formula, case, method, remark, result
SiSiSi(a) → Si2(a) + Si(a) on the Ru(10-15) facet, -, r2SCAN+rVV10//rev-vdW-DF2, "the same calculation in rev-vdW-DF2 missed its lab check; an adsorbate's atoms are at most weakly bonded to each other; the barrier may be too low, as DFT didn't follow the whole path", "forward barrier Ea,fwd, referenced to the adsorbed reactant 1.05 eV"
wurtzite aluminum nitride, "Er replacing Al, neutral, averaged over directions", PBEsol (partly with r2SCAN force constants) + T-matrix and Boltzmann transport, the same calculation in r2SCAN missed its lab check, defect density threshold for 10% suppression of κph at T = 300 K 1.4e+18 cm^-3; defect density threshold for 50% suppression of κph at T = 300 K 3.9e+19 cm^-3